crystal, symmetry, functional, remark, elastic constant (C11) [GPa], elastic constant (C12) [GPa], elastic constant (C13) [GPa], elastic constant (C22) [GPa], elastic constant (C23) [GPa], elastic constant (C33) [GPa]
F2OSi, Pbcm, r2SCAN+rVV10, elastically unstable, 29.1, 10.6, 10.6, 15.0, 12.3, 178